First-principles data

formula, case, functional, remark, "bulk-to-segregation-site energy difference for the solute, substitutional in bulk TiSi2 as reference (negative = exothermic segregation) [eV]"
Si→W substitution at the coincident-site-lattice interface of C54 TiSi2(001) and cubic 3C-SiC(111) (Si-terminated), "substituting for Si 1.3 Å from the interface plane, one solute atom per 0.59 nm², matched at 3:7 surface cells, rotated by 10.7°, SiC strained by 1.6% and 1%, with a the shortest axis and c the longest", r2SCAN, "not checked against measurements; an idealized interface, with no sites tried inside the SiC", -1.87
substitutional P on a Si site at the C54 TiSi2(001)/Ta-terminated WC-type TaN(0001) coincidence interface, "substituting for Si 3.3 Å from the interface plane, one solute atom per 1.38 nm², matched at 7:19 surface cells, rotated by 4.2°, TaN strained by -1.2% and -1.8%, with a the shortest axis and c the longest", r2SCAN, "not checked against measurements; an idealized interface, with no sites tried inside the TaN; the host has moments that may be an artifact", -0.18
Si-site Mo at the (131) twin boundary in the C54 phase of TiSi2, "substituting on the most compressed Si site, one solute atom per 0.73 nm², with a the shortest axis and c the longest", r2SCAN, not checked against measurements, -0.53
Ru substituting for Ti at the coincidence interface of C54 TiSi2(001) with Ti-terminated TiN(111), "substituting on the most open Ti site, one solute atom per 1.38 nm², matched at 7:19 surface cells, rotated by 4.2°, TiN strained by -3.1% and -3.6%, with a the shortest axis and c the longest", r2SCAN, "not checked against measurements; an idealized interface, with no sites tried inside the TiN; may not be fully relaxed; the host has moments that may be an artifact; the interface was relaxed in a higher electronic state", -0.74